Calculated properties

At the r2SCAN+U level, Ni3 O16 Te2 Ti3 (Cm, No. 8) shows a V/N of 11.5 Å³/atom.
According to r2SCAN+rVV10, the barium strontium magnesium iodide BaSr2MgI8 (P2/m, No. 10) has a V/N of 44.3 Å³/atom.